{"formula": "V_O–N complex near the a-Al2O3/bixbyite In2O3(001) interface", "case": "at a depth of 7.3 Å from interface 1 in bixbyite In2O3", "xc": "TASK", "remark": "one site in one model; a metastable level in HSE06; the same calculation in HSE06 missed its lab check", "ε(+2/+1) − E_VBM of bixbyite In2O3 [eV]": 0.89, "ε(+1/0) − E_VBM of bixbyite In2O3 [eV]": 0.48}